{"compound": "Cd6SSeTe4", "space_group": "P3m1", "system": "neutral tellurium vacancy defect (site 1 of 4), 36 atoms/cell", "method": "PBEsol", "calculated widest gap near the Fermi level [eV]": 0.421, "calculated gap between filled and empty levels [eV]": 0.421}
{"compound": "PtPdTe2Se2", "space_group": "Pc", "system": "(010) face, d_slab = 6.5 Å", "method": "r2SCAN", "ionization energy [eV]": 5.20}
{"compound": "TaPtS2Se2", "system": "chlorine at the selenium position (next to 2 Pt and 1 Ta) in a sheet, 12.5% Cl-doped", "method": "HSE06", "density of states within about 0.4 eV of the Fermi level [states/eV per atom]": 0.131}
{"compound": "PtS", "space_group": "P42/m", "system": "tantalum at the platinum position (site 1 of 3), 1 out of 16", "method": "HSE06", "remark": "doubtful: it includes the strain energy of another functional's geometry", "substitution energy [eV]": 1.78}
{"compound": "TiMo6", "space_group": "Fmmm", "system": "(100) face, d_slab = 4.7 Å", "method": "HSE06", "density of states within about 0.2 eV of the Fermi level [states/eV per atom]": 0.559}
{"compound": "Cs2NiPdC4N4Br2", "space_group": "I4/mmm", "method": "optPBE-vdW", "remark": "doubtful", "mean electron mass [m_e]": 0.88}
{"compound": "ScCd3InO6", "space_group": "R3m", "system": "Pb substituting for In, 1 in 4", "method": "r2SCAN", "substitution energy [eV]": 1.91}
{"compound": "In6GaSb7", "space_group": "P1", "method": "PBEsol", "lattice constant a [Å]": 4.574, "lattice constant b [Å]": 10.21, "lattice constant c [Å]": 11.19}
{"compound": "Mg5AuZn2", "space_group": "Fmmm", "method": "r2SCAN+SOC", "density of states within about 0.4 eV of the Fermi level [states/eV per atom]": 0.296}
{"compound": "wolframite InTaO4", "space_group": "P2/c", "system": "(001) face, d_slab = 10.3 Å", "method": "MACE-MPA-0+D3(BJ) (machine-learned potential)", "surface energy [J/m2]": 1.53}
{"compound": "MgTiTa2O8", "space_group": "C2", "system": "neutral oxygen vacancy defect (next to 1 Ta and 1 Ti), 24-atom cell, chemical potentials of the pure elements", "method": "HSE06", "remark": "doubtful: it includes the strain energy of another functional's geometry", "defect formation energy [eV]": 5.27}
{"compound": "KMnF4", "space_group": "P21/c", "system": "neutral interstitial oxygen atom, 24-atom cell, chemical potentials of the pure elements", "method": "HSE06", "remark": "doubtful: it includes the strain energy of another functional's geometry", "defect formation energy [eV]": 2.79}
{"compound": "Mg2Zn2Se3Te", "space_group": "Cm", "method": "HSE06", "mean electron mass [m_e]": 0.17}
{"compound": "Ca2SnTe3", "space_group": "Immm", "method": "PBEsol", "remark": "doubtful", "hole mass (harmonic mean over directions) [m_e]": 0.299}
{"compound": "WTiC2", "space_group": "P31m", "system": "niobium at the titanium position (3-fold site), 1 out of 9", "method": "LDA", "remark": "doubtful: it includes the strain energy of another functional's geometry", "substitution energy [eV]": -0.05}
{"compound": "CdHgZn2Te4", "space_group": "I-4", "method": "SCAN+rVV10", "volume [Å³/atom]": 30.8}